Computed values

Compound  Space group  Case  Functional  Remark  Result  experiment
MnFe₃Ni₄  P2/m  -  LDA (VWN)  -  total magnetic moment per atom 1.37 Bohr magnetons per atom  -
rock-salt CaSe  Fm3̄m  +2.25% shear strain between [001] and [110]  GW (G0W0 from PBE)  -  computed band gap Eg 3.53 eV  unstrained CaSe (NaCl structure, Fm-3m): band gap = 3.85 eV (2 K, indirect, X-Gamma)
InGaAlP₃  Cm  -  GGA-PBE  doubtful: it includes the strain energy of another functional's geometry  formation energy -0.44 eV/atom  -
Sn₅Ge₆Si₃  R3m  -0.5% biaxial strain in the (0001) plane  GGA-PBEsol  -  total energy per atom referenced to zero strain 0.651 meV/atom; average in-plane stress (tensile positive) -0.703 GPa  -
AlGaSe₂Te  R3m  -  r2SCAN+D3(BJ)-ATM  -  formation energy -0.53 eV/atom  -
Ni₆GeSi₂  P6̄2m  -  GGA-PBE  -  density of states within about 0.2 eV of the Fermi energy 0.420 states/eV per atom  -
ordered Hf₀.₂₅Ti₀.₇₅O₂  Immm  +2.4% biaxial strain in the (001) plane  r²SCAN  -  average volume per atom 11.4 Å3/atom  -
CuAsBr₄  C2/m  -  PBE+D3  doubtful: it includes the strain energy of another functional's geometry  formation energy -0.48 eV/atom  -